First-principles data

| formula | system | theory | remark | energy barrier for permeation from the gas phase to the highest saddle point on the most favourable path through the glass [eV] | diffusion barrier (highest point on the lowest-barrier path through the glass, relative to the lowest-energy site) [eV] |
|---|---|---|---|---|---|
| amorphous SiO2 | one triplet O2 molecule, at one cell's bottleneck, in a ring of 8 Si and 8 O atoms, centred 2.06 Å from the nearest atom of the undisturbed glass, closest contact O to O 2.56 Å | PBE0-D3(BJ) on r²SCAN+rVV10 geometries | not checked against measurements; a learned potential made the glass; the search can miss sites where the gas takes an electron or reacts | 0.76 | 1.02 |